First-principles data

According to r2SCAN+rVV10 on rescaled r2SCAN geometries, the Cl_i defect in RuAl (Pm-3m) (p(HCl) = p(H2) = 1 bar, assuming no compound formation) (remark: not checked against measurements) has a common logarithm of the equilibrium Cl-to-host atom ratio in solid solution at 100 °C of -79.4, a common logarithm of the equilibrium Cl-to-host atom ratio in solid solution at 400 °C of -46.4 and a common logarithm of the equilibrium Cl-to-host atom ratio in solid solution at 800 °C of -31.0.
At the PBEsol on rescaled r2SCAN geometries level, the Cl_i defect in Rh (Fm-3m) (p(HCl) = p(H2) = 1 bar, assuming no compound formation) (remark: not checked against measurements; the small cell strains the interstitial, raising its energy) shows a common logarithm of the equilibrium Cl-to-host atom ratio in solid solution at 100 °C of -90.3, a common logarithm of the equilibrium Cl-to-host atom ratio in solid solution at 400 °C of -52.5 and a common logarithm of the equilibrium Cl-to-host atom ratio in solid solution at 800 °C of -34.9.
According to r2SCAN+rVV10 on rescaled r2SCAN geometries, the Cl_i defect in ScAl (Pm-3m) (Cl2 partial pressure of 1 bar, provided no compound precipitates) (remark: not checked against measurements) has a common logarithm of the equilibrium Cl-to-host atom ratio in solid solution at 100 °C of -14.3, a common logarithm of the equilibrium Cl-to-host atom ratio in solid solution at 400 °C of -10.0 and a common logarithm of the equilibrium Cl-to-host atom ratio in solid solution at 800 °C of -7.9.
At the r2SCAN level, the Cl_i defect in Pt (Fm-3m) (Cl2 partial pressure of 1 bar, provided no compound precipitates) (remark: not checked against measurements; run without spin, though r2SCAN would give the crystal moments; the small cell strains the interstitial, raising its energy) shows a common logarithm of the equilibrium Cl-to-host atom ratio in solid solution at 100 °C of -76.4, a common logarithm of the equilibrium Cl-to-host atom ratio in solid solution at 400 °C of -44.5 and a common logarithm of the equilibrium Cl-to-host atom ratio in solid solution at 800 °C of -29.6.
According to r2SCAN+rVV10 on rescaled r2SCAN geometries, the Cl_i defect in Al3Sc (Pm-3m) (p(HCl) = p(H2) = 1 bar, assuming no compound formation) (remark: not checked against measurements) has a common logarithm of the equilibrium Cl-to-host atom ratio in solid solution at 100 °C of -60.5, a common logarithm of the equilibrium Cl-to-host atom ratio in solid solution at 400 °C of -35.2 and a common logarithm of the equilibrium Cl-to-host atom ratio in solid solution at 800 °C of -23.5.
According to r2SCAN, the Cl_i defect in TiSi2 (Fddd) (Cl on the Si site with the host atom pushed off it, p(Cl2) = 1 bar, assuming no compound formation) (remark: not checked against measurements) has a common logarithm of the equilibrium Cl-to-host atom ratio in solid solution at 100 °C of -50.7, a common logarithm of the equilibrium Cl-to-host atom ratio in solid solution at 400 °C of -30.1 and a common logarithm of the equilibrium Cl-to-host atom ratio in solid solution at 800 °C of -20.5.
According to r2SCAN, interstitial Cl in W (Im-3m) (under 1 bar of Cl2, if no compound forms) (remark: not checked against measurements) has a common logarithm of the equilibrium Cl-to-host atom ratio in solid solution at 100 °C of -118.4, a common logarithm of the equilibrium Cl-to-host atom ratio in solid solution at 400 °C of -67.6 and a common logarithm of the equilibrium Cl-to-host atom ratio in solid solution at 800 °C of -44.0.
At the PBEsol on rescaled r2SCAN geometries level, the Cl_i defect in Ru2Al3 (I4/mmm) (p(HCl) = p(H2) = 1 bar, assuming no compound formation) (remark: not checked against measurements) shows a common logarithm of the equilibrium Cl-to-host atom ratio in solid solution at 100 °C of -70.7, a common logarithm of the equilibrium Cl-to-host atom ratio in solid solution at 400 °C of -41.8 and a common logarithm of the equilibrium Cl-to-host atom ratio in solid solution at 800 °C of -28.3.